At the r²SCAN + SOC level, RuPSe (#14) (remark: The undoped crystal's own electrons and holes change the coefficient by 10 μV/K or more up to 10¹⁹ per cm³ at 600 K and up to 10²⁰ at 900 K, and the second set's often at heavier doping and lower temperature too. Those values hang on the gap, and on giving electrons and holes the same relaxation time. r2SCAN usually makes a gap too narrow. HSE06 gives these bands a gap of 0.81 eV) shows a undoped carriers of each sign (300 K) of 5.3e+16 per cm³, a undoped carriers of each sign (600 K) of 4.1e+18 per cm³ and a undoped carriers of each sign (900 K) of 2.5e+19 per cm³.
According to PBEsol + SOC, PdPt₂Zn₃ (#123) has a plasma energy (a) of 6.2 eV and a plasma energy (c) of 8.0 eV.
According to HSE06 + SOC, electrons in Sr2MgP2 (Cmc21) has a highest power factor over relaxation time (300 K) of 5.6 ×10¹⁰ W/(m K² s), a highest power factor over relaxation time (600 K) of 17 ×10¹⁰ W/(m K² s) and a highest power factor over relaxation time (900 K) of 33 ×10¹⁰ W/(m K² s).
At the r²SCAN+U level, MnAl₂TeO₈ (#65) shows a mean on site force constant (Mn) of 490 N/m, a mean on site force constant (Al) of 286 N/m, a mean on site force constant (Te) of 765 N/m and a mean on site force constant (O) of 284 N/m.
According to r²SCAN+rVV10, Cs₆InAs₃ (#11) has a vibrational free energy (50 K) of 11 meV/atom, a vibrational free energy (100 K) of 0.0 meV/atom, a vibrational free energy (200 K) of -38 meV/atom, a vibrational free energy (298 K) of -88 meV/atom, a vibrational free energy (600 K) of -286 meV/atom and a vibrational free energy (1000 K) of -610 meV/atom.
At the r²SCAN + SOC level, negative charge carriers (e⁻) in SrAl₂SiO₃N₂ (#19) shows a Seebeck coefficient at 600 K (doping 1e+18 per cm³) of -464 μV/K, a Seebeck coefficient at 600 K (doping 1e+19 per cm³) of -270 μV/K and a Seebeck coefficient at 600 K (doping 1e+20 per cm³) of -105 μV/K.
According to r²SCAN, SrCrO₄ (#88) (T = 300 K) has a frequency below which heat is carried in 100 nm grains (50%) of 77 cm-1 and a frequency below which heat is carried in 100 nm grains (90%) of 203 cm-1.
According to r²SCAN and r²SCAN+rVV10, CaY2Te2Se2 (P2/m) has a static dielectric constant of 13.8.
At the r²SCAN level, Y3AlS6 (Cmc21) (remark: without LO-TO splitting) shows a highest zone-center phonon of 465 cm-1.
At the r²SCAN and r²SCAN+rVV10 level, 3R-MoSeS (R3m) shows a highest polar longitudinal frequency of 441 cm-1.
According to HSE06 + SOC, negative charge carriers (e⁻) in MgSiAsP (#24) has a highest power factor over relaxation time (300 K) of 4.7 ×10¹⁰ W/(m K² s), a highest power factor over relaxation time (600 K) of 16 ×10¹⁰ W/(m K² s) and a highest power factor over relaxation time (900 K) of 34 ×10¹⁰ W/(m K² s).
According to r²SCAN, CaZrGe2O7 (C2) has a largest longitudinal e of 2.00 C/m² and a size of hydrostatic d of 2.1 pC/N.